Computed values

Task: estimate the BLYP result for CsRbCa2Bi2 [P4mm].
Answer: elastic Debye temperature θ_D 123.8 K

Q: What does r2SCAN meta-GGA give for MgGeO3 [C2/m]?
A: The elastic Debye temperature θ_D is 625.9 K.

Task: estimate the GGA-PBEsol result for Ta2CuRuNi2Ga2 [C222].
Answer: elastic Debye temperature θ_D 316.9 K

Task: estimate the GGA-PBEsol result for MgIn2TiO6 [R3].
Answer: elastic Debye temperature θ_D 516.1 K

Q: What does HISS+SOC give for TlCdRhCl6 [P312]?
A: The elastic Debye temperature θ_D is 155.7 K.

Task: estimate the GGA-PBEsol result for Cd2MgS2Te [Imm2].
Answer: elastic Debye temperature θ_D 204.9 K

Q: What does GGA-PBEsol give for TiPtRu2 [P4/mmm]?
A: The elastic Debye temperature θ_D is 457.2 K.

Q: What does DFT-LDA give for Cu2ZnCl4 [P-42m]?
A: The elastic Debye temperature θ_D is 225.1 K.

Q: What does GGA-PBEsol give for LaNbS4 [C2/c]?
A: The elastic Debye temperature θ_D is 293.9 K.

Task: estimate the HSE12s result for PdAgZn [I4mm] (remark: doubtful: it relaxed to a cell whose proportions differ from the given one's by over 8%).
Answer: elastic Debye temperature θ_D 231.4 K

Q: What does GGA-PBEsol give for IrPdSi [F-43m]?
A: The elastic Debye temperature θ_D is 356.8 K.

Task: estimate the GGA-PBEsol result for Pb2Ge3 [Imma].
Answer: elastic Debye temperature θ_D 175.3 K

Q: What does GGA-PBEsol give for CsRbS [P4_2/mmc]?
A: The elastic Debye temperature θ_D is 135.3 K.

Task: estimate the HSE06 hybrid DFT result for TiNbC2 [R3m].
Answer: elastic Debye temperature θ_D 767.9 K

Task: estimate the GGA-PBEsol result for ordered In2.5Ga0.5PBi2 [C2].
Answer: elastic Debye temperature θ_D 171.0 K

Q: What does Stillinger-Weber (force field) give for CdZn5STe5 [Cm]?
A: The elastic Debye temperature θ_D is 229.8 K.